α-cristobalite SiO₂(101) surface with a coverage of 4.9 Cl/nm², etch step (*O)3SiCl + HF(g) → (*O)3SiF + HCl(g) (HF replacing Cl), lateral cell size: 1.63 nm² / HSE06-D3(BJ)//r²SCAN+rVV10 with a ωB97M-V cluster correction (remark: not checked against measurements) / binding energy of the reactant to the surface (negative if bound) -0.18 eV / ΣE(isolated products) − ΣE(isolated reactants) -0.48 eV / adsorbed product complex energy with respect to the isolated reactants -0.69 eV / E_des of the gaseous product 0.21 eV
Si(100)-(2×1), with one H on each dimer atom, etch step (*Si)Si(OH)3 + H2O(g) → *SiH + Si(OH)4(g) (H2O breaking the last Si-Si back bond; once the site has reacted with 2 H2O), 1.18 nm² cell / ωB97M-V//r²SCAN+rVV10 (remark: not checked against measurements) / initial-state adsorption energy E_ads (negative values indicate binding) -0.43 eV / energy change of reaction, separated reactants to products after desorption -1.09 eV / final-state energy before desorption, relative to the separated reactants -1.51 eV / E_des(product) 0.41 eV
clean Si0.75Ge0.25(001)-2×1, strained to the lattice of Si (−1.0%), reaction PH3(g) → PH2* + H* (dissociative adsorption) at the two atoms of one dimer (bare Ge and bare Ge), 2.36 nm² cell / rev-vdW-DF2//r²SCAN+rVV10 (remark: not checked against measurements; one random arrangement of the alloy; the adsorbed state is at another site) / binding energy before reaction (negative if bound) -1.10 eV
bare (110) surface of rutile TiO₂, etch step SF4(g) → F (on 1 Ti) + SF3 (on 1 O) (SF4 breaking its S-F bond), in-plane supercell area: 1.15 nm2 / HSE06-D3(BJ)//r²SCAN+rVV10 (remark: not checked against measurements; sensitive to the slab's thickness) / initial-state adsorption energy E_ads (negative values indicate binding) -0.78 eV / ΔE_rxn (separated reactants → product) -1.55 eV